Calculated properties

When Fe3P6O20 [C2221] is calculated with r2SCAN+U, the mean free path at which the normalized cumulative κ_ph reaches 0.5 at 300 K in r²SCAN+U BTE calculations is 4.0 nm and the 4-phonon to total scattering rate ratio τ_4ph⁻¹/τ_tot⁻¹ for heat-carrying modes (phonon BTE, r2SCAN+U, 300 K) is 31.0 %. We ran r2SCAN+U on spinel Fe2MnO4 [No. 227] and found that its mean free path at which the normalized cumulative κ_ph reaches 0.5 at 300 K in r²SCAN+U BTE calculations is 119.4 nm and its 4-phonon to total scattering rate ratio τ_4ph⁻¹/τ_tot⁻¹ for heat-carrying modes (phonon BTE, r2SCAN+U, 300 K) is 4.5 %. We ran r2SCAN+U on MoCu3La4O12 [No. 11] and found that its mean free path at which the normalized cumulative κ_ph reaches 0.5 at 300 K in r²SCAN+U BTE calculations is 23.4 nm and its 4-phonon to total scattering rate ratio τ_4ph⁻¹/τ_tot⁻¹ for heat-carrying modes (phonon BTE, r2SCAN+U, 300 K) is 17.0 %. When AlFeO3 [No. 148] is calculated with r2SCAN+U, the mean free path at which the normalized cumulative κ_ph reaches 0.5 at 300 K in r²SCAN+U BTE calculations is 57.5 nm and the 4-phonon to total scattering rate ratio τ_4ph⁻¹/τ_tot⁻¹ for heat-carrying modes (phonon BTE, r2SCAN+U, 300 K) is 3.8 %.